Calculated properties

| formula | space group | case | functional | remark | result |
|---|---|---|---|---|---|
| Cs₂CdS₂ | #72 | +1.6% (010) biaxial strain | r2SCAN | without LO-TO splitting | highest zone-center phonon 263 cm-1 |
| A15 Cr₃Si | - | -3% (111) biaxial strain | PET-OMAD-S (machine-learned potential) | without LO-TO splitting | highest zone-center phonon 481 cm-1 |
| Nb₂Pt₃ | #139 | constrained to the Hf₂Pt₃ lattice | HSE06 | - | lowest optical phonon at the zone centre (negative if imaginary) -42.93 cm⁻¹ |
| Ag₂BiAsO₆ | #5 | ε_[100] = -1.2%, uniaxial | r2SCAN | - | longest distance from Bi to its first shell of neighbours 2.130 Å; mean transverse strain 0.531 % |
| RbNaTeCl₆ | #149 | ε_[11̄00] = -1.2%, uniaxial | PET-OMat-S (machine-learned potential) | - | energy relative to the unstrained cell 0.145 meV/atom; uniaxial stress, positive in tension -0.116 GPa |
| Fe₂Mn₃Ni | #12 | constrained to the Fe₂Pd₃Ni lattice | SOGGA11 | - | density of states within about 0.2 eV of the Fermi level 1.824 states/eV per atom; spin polarisation near the Fermi level -16.72 %; largest spin moment on one atom 3.248 μB |
| La2GaNiO6 | R-3 | - | r2SCAN | - | volume 11.5 Å³/atom |
| BaSr₂S₃ | #164 | - | r2SCAN-L | - | formation energy -2.37 eV/atom |